Calculated properties

compound  case  theory  theoretical band-gap energy [eV]
Hf₂ZrS₂Se₄  2D sheet, +1.5% in-plane uniaxial strain perpendicular to the shortest lattice vector  PBEsol  0.6